{"formula": "3C-SiC", "sg": "F-43m", "case": "+2% uniaxial strain along [001], other dimensions held", "xc": "GFN1-xTB (tight binding)", "energy relative to the unstrained cell [meV/atom]": 4.576, "uniaxial stress, positive in tension [GPa]": 6.444}
{"formula": "wurtzite ZnO", "sg": "P63mc", "case": "-1.5% biaxial strain in the (0001) plane", "xc": "PET-OMAD-S (machine-learned potential)", "energy relative to the unstrained cell [meV/atom]": 3.480, "mean in-plane stress, positive in tension [GPa]": -3.164}
{"formula": "L12 PdCu₃", "sg": "Pm3̄m", "case": "ε_biax = +1.6% in the (001) plane", "xc": "CHGNet 0.3.0 (machine-learned potential)", "energy relative to the unstrained cell [meV/atom]": 1.405, "mean in-plane stress, positive in tension [GPa]": 1.054}
{"formula": "cubic rhenium trioxide", "case": "uniaxial ε_[110] = -2.25%, ε⊥ = 0", "xc": "PET-OMAD-S (machine-learned potential)", "energy relative to the unstrained cell [meV/atom]": 9.033, "uniaxial stress, positive in tension [GPa]": -9.969}
{"formula": "fcc titanium", "case": "biaxially strained by +1.6% in the (111) plane, cell otherwise fixed", "xc": "PET-OMAD-S (machine-learned potential)", "energy relative to the unstrained cell [meV/atom]": 5.756, "mean in-plane stress, positive in tension [GPa]": 3.518}
{"formula": "Pb₂SnS₂Se", "sg": "I4/mmm", "case": "ε_biax = +0.75% in the (001) plane", "xc": "SCAN", "energy relative to the unstrained cell [meV/atom]": 1.312, "mean in-plane stress, positive in tension [GPa]": 1.032}
{"formula": "B3 aluminum antimonide", "case": "uniaxial strain ε = -1.5% along [001]", "xc": "SCAN", "energy relative to the unstrained cell [meV/atom]": 1.046, "uniaxial stress, positive in tension [GPa]": -0.871}
{"formula": "fluorite-type nickel disilicide", "case": "uniaxial strain ε = -0.75% along [001]", "xc": "PET-OMat-S (machine-learned potential)", "energy relative to the unstrained cell [meV/atom]": 0.187, "uniaxial stress, positive in tension [GPa]": -0.605}
{"formula": "B2 LuAu", "sg": "Pm-3m", "case": "-1.5% biaxial strain in the (001) plane", "xc": "CHGNet 0.3.0 (machine-learned potential)", "energy relative to the unstrained cell [meV/atom]": 1.962, "mean in-plane stress, positive in tension [GPa]": -0.894}
{"formula": "hexagonal La2O2S", "sg": "P-3m1", "case": "+0.8% biaxial strain in the (0001) plane", "xc": "MACE-MPA-0 (machine-learned potential)", "energy relative to the unstrained cell [meV/atom]": 1.227, "mean in-plane stress, positive in tension [GPa]": 1.216}
{"formula": "antifluorite sodium selenide", "case": "ε_biax = +3% in the (001) plane", "xc": "r2SCAN+D3(BJ)", "energy relative to the unstrained cell [meV/atom]": 7.148, "mean in-plane stress, positive in tension [GPa]": 1.573}
{"formula": "zinc-blende InP", "sg": "F-43m", "case": "+0.75% biaxial strain in the (001) plane", "xc": "GGA-PBEsol", "energy relative to the unstrained cell [meV/atom]": 0.757, "mean in-plane stress, positive in tension [GPa]": 0.652}
{"formula": "PbTiO₃ (lead titanate)", "sg": "P4mm", "case": "ε_biax = +3% in the (001) plane", "xc": "GGA-PBEsol", "energy relative to the unstrained cell [meV/atom]": 13.14, "mean in-plane stress, positive in tension [GPa]": 6.166}
{"formula": "body-centered cubic molybdenum", "case": "uniaxial strain ε = +3% along [111]", "xc": "PET-MAD-S 1.6 (machine-learned potential)", "energy relative to the unstrained cell [meV/atom]": 10.06, "uniaxial stress, positive in tension [GPa]": 6.538}
{"formula": "rock-salt scandium nitride", "sg": "Fm3̄m", "case": "ε_biax = +1.5% in the (001) plane", "xc": "SevenNet-l3i5 (machine-learned potential)", "energy relative to the unstrained cell [meV/atom]": 6.330, "mean in-plane stress, positive in tension [GPa]": 5.665}
{"formula": "β-lithium antimonide", "case": "uniaxial ε_[111] = -2.25%, ε⊥ = 0", "xc": "PBEsol+D3(BJ)", "energy relative to the unstrained cell [meV/atom]": 3.214, "uniaxial stress, positive in tension [GPa]": -2.922}